According to PBEsol, the (001) surface of Cs1 O4 Se1 (I4<sub>1</sub>/amd, No. 141) (3.6 Å film) has a mean distance to the nearest neighbour of 1.944 Å, a distance between the film's outermost nuclei of 1.890 Å and a shortest distance between two atoms of 1.661 Å.